{"compound": "reaction NiCp(NO)* → Ni(NO)* + (Cp)* on Ni/Si-terminated NiSi(111) precovered with 4.3 I per nm²", "system": "cell cross-section 1.16 nm^2", "method": "harmonic transition-state theory on r2SCAN+rVV10//rev-vdW-DF2", "remark": "the same calculation in rev-vdW-DF2 missed its lab check on clean surfaces' barriers; the layer rearranges into a higher form than its reference, and a lower one may exist; the saddle has no imaginary mode on a rigid slab; DFT didn't follow the whole path; the saddle is mainly another motion than the bond's breaking; may be too fast, as any rise to the separated fragments isn't counted; further bonds break past the saddle", "log10 of the rate constant of the forward reaction in s⁻¹ at 200 °C": -4.8, "log10 of the rate constant of the forward reaction in s⁻¹ at 300 °C": -1.8, "log10 of the rate constant of the forward reaction in s⁻¹ at 400 °C": 0.3}
{"compound": "oxidative attack of H₂O₂ on the In–P bond of the In(OH)₂(H₂O)–PH₂ cluster model of InP in water", "system": "1 M etchant solution, multistep oxidation mechanism, no additional H₂O modeled explicitly", "method": "LC-ωPBE-D3(BJ)/SMD//B3LYP-D4", "remark": "this method missed its lab check; the change with temperature is unreliable; B3LYP-D4 and ωB97M-V disagree, so the saddle may be misplaced; the metal has fewer neighbors than in many solids, so may react far more easily than its film; the metal may hold too few waters; ωB97M-V's barriers on metals are below measured ones", "decadic logarithm of the Eyring–Polanyi rate per bond in s⁻¹ at 80 °C with etchant at 1 mol dm⁻³": -9.7}
{"compound": "α-cristobalite SiO₂(101) surface with 4.9 single silanol groups per nm²", "system": "band of the Si-O stretch of O bonded to Mg and Si (one mode per cell) at the reacting site after the step Mg-O-H* + Hf(NMe2)4 → Mg-O-Hf(NMe2)3* + HNMe2 (earlier: MgCp2 binds at O-H and loses Cp as CpH, then H2O replaces the grafted group's Cp with OH, releasing CpH), supercell cross-section 1.6 nm²", "method": "rev-vdW-DF2", "remark": "such values missed their lab check in r2SCAN+rVV10; the product may have lower forms", "harmonic frequency [1/cm]": 1078}
{"compound": "gaseous SnFCl3", "system": "name: trichlorofluorotin", "method": "binary-encounter-Bethe (BEB) theory on G0W0 levels//ωB97X-D3(BJ)", "remark": "not checked against measurements", "200 eV total electron ionisation (EI) cross-section [Å²]": 10.5, "500 eV total electron ionisation (EI) cross-section [Å²]": 6.15, "1000 eV total electron ionisation (EI) cross-section [Å²]": 3.72}
{"compound": "silicon carbide (SiC)", "space_group": "P6₃mc", "system": "polytype 6H, tensile axis [101̄0], other σ_ij = 0", "method": "PBEsol", "remark": "the same calculation in r2SCAN missed its lab check", "ideal tensile strength (ITS, first local maximum in true stress) [GPa]": 52.2}
{"compound": "amorphous gallium zinc oxide with an atomic Ga:Zn ratio of 2:1", "system": "O atom (bonded to 2 Ga and 1 Zn; 2.54 Å from the defect) at interstitial H (charge -1; as a hydroxyl; nearest metals Ga at 2.3 Å, Zn at 2.4 Å, Ga at 2.5 Å, Ga at 2.5 Å and Zn at 2.7 Å)", "method": "r2SCAN", "remark": "not checked against measurements; a learned potential made the glass; metals trap two of the electrons; includes a lasting rearrangement of the glass; without the cell's charged background, about 0.2 eV higher per unit of positive charge; with the core hole its sign may differ", "initial-state contribution to the O 1s binding energy shift from the average over O atoms in the defect-free film [eV]": -0.44, "initial-state O 1s core-level binding energy shift relative to the same atom in the defect-free structure [eV]": -0.03}
{"compound": "gas-phase ligand exchange Pt(acac)2 + SiH(CH3)3 → PtH(acac) + Si(CH3)3(OC(CH3)(CHC(CH3)(O)))", "system": "acac: acetylacetonate", "method": "PBE0-D3(BJ)//ωB97X-D3(BJ)", "remark": "not checked against measurements", "ΔH_rxn at 298 K [kJ/mol]": 114.4}
{"compound": "single O vacancy near where noncrystalline Al₂O₃ meets the (112̄0) face of ZnO", "system": "0.6 Å into ZnO from interface no. 2, site having 1 Al and 3 Zn atoms as bonding partners", "method": "HISS", "remark": "one site in one model; shallow levels aren't counted", "most stable defect charge state with the Fermi energy at the valence-band maximum of ZnO [e]": 2, "q(E_F = E_CBM), ZnO [e]": 0.00}